| Crystal | Symmetry | System | Functional | Remark | ΔE$_{sub}$ [eV] |
|---|---|---|---|---|---|
| In$_{2}$Ga$_{4}$Te$_{5}$Se | - | $\mathrm{Sb_{Te}}$ (site 3 of 5) in a sheet, 1/15 substitution | LDA | doubtful: it includes the strain energy of another functional's geometry | 1.42 |
| monoclinic Ru$_{3}$PtPd$_{2}$Si$_{3}$ | Pm | $\mathrm{Zn_{Pt}}$, 1/4 substitution | PBEsol | - | 1.02 |
| Mn2Ni9Sb | P4/mmm | Pb substituting for Sb, 1 in 4 | BEEF-vdW | doubtful: it includes the strain energy of another functional's geometry | 1.38 |
| trigonal Nb$_{3}$Mo$_{3}$CN$_{5}$ | P3m1 | $\mathrm{Si_{C}}$, 1/4 substitution | r2SCAN | - | 4.08 |
| hexagonal Zr$_{5}$NiSb$_{3}$ | P6$_{3}$/mcm | $\mathrm{Co_{Ni}}$, 1/4 substitution | HSE06 | - | 0.88 |
| D022 VAl$_{3}$ | - | $\mathrm{Mn_{Al}}$ (site 2 of 2), 1/27 substitution | PET-OMat-S (machine-learned potential) | - | 0.62 |
| tetragonal La$_{2}$Pd$_{2}$In | P4/mbm | $\mathrm{Ag_{Pd}}$, 1/12 substitution | PET-MAD-S 1.6 (machine-learned potential) | - | 1.09 |
| In3AlAsSb3 | Amm2 | Ge substituting for As, 1 in 4 | HSE06 | - | 1.44 |
| NbS3-I | P-1 | Na substituting for Nb (site 1 of 2), 1 in 8 | rVV10 | - | 1.56 |
| Ti3WSi8 | C222 | Al substituting for Si (next to 9 Si, 4 Ti and 1 W), 1 in 16 | r2SCAN | - | 0.01 |
| orthorhombic Al$_{4}$PAs$_{3}$ | Pmn2$_{1}$ | $\mathrm{Be_{Al}}$ (site 3 of 4), 1/16 substitution | r2SCAN+D3(BJ)-ATM | doubtful: it includes the strain energy of another functional's geometry | 1.78 |
| tetragonal K$_{2}$CaCdSb$_{2}$ | P$\bar{4}$m2 | $\mathrm{Bi_{Cd}}$, 1/4 substitution | PBEsol | - | 1.14 |
| orthorhombic MgZr$_{2}$N$_{3}$ | Pnma | $\mathrm{Co_{Mg}}$, 1/8 substitution | r2SCAN+rVV10 | doubtful: it includes the strain energy of another functional's geometry | 2.45 |
| trigonal Hf$_{5}$S$_{2}$Se$_{6}$Te$_{2}$ | P3m1 | $\mathrm{As_{Te}}$ (site 1 of 2), 1/6 substitution | rev-vdW-DF2 | doubtful: it includes the strain energy of another functional's geometry | 0.93 |
| hexagonal YInO$_{3}$ | P6$_{3}$cm | $\mathrm{Au_{In}}$, 1/6 substitution | HSE06 | doubtful: it includes the strain energy of another functional's geometry | 4.93 |
| monoclinic Fe$_{3}$Co$_{4}$Ni$_{5}$ | P2/m | $\mathrm{Cu_{Ni}}$ (site 1 of 3), 1/10 substitution | r2SCAN | - | 0.38 |
| orthorhombic TeO$_{2}$ | Ima2 | $\mathrm{S_{O}}$ (site 2 of 3), 1/32 substitution | PBEsol | - | 2.56 |
| rhombohedral Ca$_{4}$Zr$_{3}$TaN$_{8}$ | R$\bar{3}$m | $\mathrm{P_{N}}$ (next to 3 Ca and 3 Zr), 1/16 substitution | HSE06 | - | 2.82 |
| rhombohedral Al$_{8}$C$_{3}$N$_{4}$ | R$\bar{3}$m | $\mathrm{O_{N}}$ (site 2 of 2), 1/12 substitution | HSE06 | doubtful: it includes the strain energy of another functional's geometry | -0.69 |
| Ga4N3P | Pm | C substituting for N (site 3 of 3), 1 in 12 | HSE06 | doubtful: it includes the strain energy of another functional's geometry | 2.15 |
| C54-TiSi$_{2}$ | - | $\mathrm{Sb_{Ti}}$, 1/12 substitution | HSE06 | - | 5.76 |
| antifluorite Li$_{2}$O | - | $\mathrm{Sc_{Li}}$, 1/32 substitution | PBEsol | - | 3.90 |
| Ti2Pt2Cu2InAl | P-4m2 | Nb substituting for Ti (14-fold site), 1 in 8 | r2SCAN | - | 0.82 |
| Nb2Ni2GeSi | P4mm | Mo substituting for Nb (next to 4 Ge, 4 Nb, 4 Ni and 1 Si), 1 in 8 | optB88-vdW | - | 0.76 |
| MgCrPd6 | Pmmm | V substituting for Cr, 1 in 4 | r2SCAN | - | -0.65 |
| kagome-staircase Ni$_{3}$V$_{2}$O$_{8}$ | - | $\mathrm{Ru_{V}}$, 1/4 substitution | TM | doubtful: it includes the strain energy of another functional's geometry | 6.17 |
| tetragonal PtAuAl$_{4}$ | P4/mmm | $\mathrm{Cd_{Al}}$, 1/16 substitution | r2SCAN | - | 1.13 |
| trigonal Mg$_{3}$Y$_{3}$Ir$_{2}$Al | P31m | $\mathrm{Pd_{Ir}}$, 1/6 substitution | PET-OMat-S (machine-learned potential) | - | -0.20 |
| L10 VRh | - | $\mathrm{Nb_{Rh}}$, 1/16 substitution | HSE06 | - | 0.49 |
| KNbO3 | Amm2 | Bi substituting for Nb, 1 in 6 | r2SCAN | - | 7.71 |
| Ru2Ge3 | P-4c2 | Tc substituting for Ru (site 1 of 3), 1 in 16 | r2SCAN | - | 0.96 |
| cubic TiCoNiCu | F$\bar{4}$3m | $\mathrm{Rh_{Ni}}$, 1/8 substitution | MACE-MPA-0 (machine-learned potential) | - | -0.33 |